r2SCAN meta-GGA run on amorphous In-Zn-O with In:Zn = 2:1, O atom (bonded to 3 In; 3.69 Å from the defect) at interstitial H (charge -1; as a hydroxyl; nearest metals In at 2.6 Å, In at 2.8 Å, In at 2.8 Å, In at 2.8 Å and In at 3.2 Å) (remark: such values missed their lab check; a learned potential made the glass; it may ionize in a larger cell; metals trap two of the electrons, and in HSE06 such forms are almost never as stable as charge +1; includes a lasting rearrangement of the glass) finished: oxygen-17 quadrupolar coupling C_Q = 4.74 MHz, η_Q = 0.35
HSE06 on r²SCAN geometries run on amorphous In-Zn-O with In:Zn = 5:1, O atom (bonded to 4 In at 2.09 to 2.24 Å), defect-free, quenched sample 7 (remark: such values missed their lab check; a learned potential made the glass) finished: oxygen-17 quadrupolar coupling C_Q = 3.43 MHz